Si(100)-2×1 with both atoms of every dimer capped by a single H, reaction Si-H* + HfCl4 → Si-HfCl3* + HCl (ligand exchange on a hydrogen-ended surface), 1.18 nm² slab cell
functional: transition-state theory on r2SCAN+rVV10
remark: not checked against measurements; the products lie above the transition state
log10 of the rate of crossing the barrier in s⁻¹ (from the gas at 1 Torr, per free site, 100 °C): -15.4
log10 of the rate of crossing the barrier in s⁻¹ (from the gas at 1 Torr, per free site, 200 °C): -11.8
log10 of the rate of crossing the barrier in s⁻¹ (from the gas at 1 Torr, per free site, 300 °C): -9.4
log10 of the rate of crossing the barrier in s⁻¹ (from the gas at 1 Torr, per free site, 400 °C): -7.7
log10 of the rate constant of crossing the barrier in s⁻¹ (from the adsorbed state, 100 °C): -9.2
log10 of the rate constant of crossing the barrier in s⁻¹ (from the adsorbed state, 200 °C): -4.5

α-cristobalite SiO2(101) with 4.9 single silanols per nm², etch step (*O)2ZrF2 + HF(g) → (*O)ZrF3···*OH (HF adding across the Zr-O back bond; once the site has reacted with 1 HF; Zr in place of the reacting Si atom; the site also has a dative bond to *OH), 1.63 nm² cell
functional: transition-state theory on HSE06-D3(BJ)//r2SCAN+rVV10
remark: r2SCAN+rVV10 missed its lab check on barriers
log10 of the rate of crossing the barrier in s⁻¹ (from the gas at 1 Torr, per free site, 600 °C): 4.6
log10 of the rate constant of crossing the barrier in s⁻¹ (from the adsorbed state, 25 °C): 10.5
log10 of the rate constant of crossing the barrier in s⁻¹ (from the adsorbed state, 250 °C): 11.6
log10 of the rate constant of crossing the barrier in s⁻¹ (from the adsorbed state, 600 °C): 12.3

otherwise hydrogen-terminated Si(001) 2x1 surface, reaction Si3H8(g) → SiH(SiH3)2* + H* (dissociative adsorption) at the two atoms of one dimer (bare Ge and bare Ge), 2.36 nm² slab cell
functional: transition-state theory on ωB97M-V//r2SCAN+rVV10
remark: r2SCAN+rVV10 missed its lab check on barriers
log10 of the rate of crossing the barrier in s⁻¹ (from the gas at 1 Torr, per free site, 400 °C): 0.3
log10 of the rate of crossing the barrier in s⁻¹ (from the gas at 1 Torr, per free site, 600 °C): 0.4
log10 of the rate of crossing the barrier in s⁻¹ (from the gas at 1 Torr, per free site, 800 °C): 0.6
log10 of the rate of crossing the barrier in s⁻¹ (from the gas at 1 Torr, per free site, 1000 °C): 0.7
log10 of the rate constant of crossing the barrier in s⁻¹ (from the adsorbed state, 400 °C): 7.4
log10 of the rate constant of crossing the barrier in s⁻¹ (from the adsorbed state, 600 °C): 8.5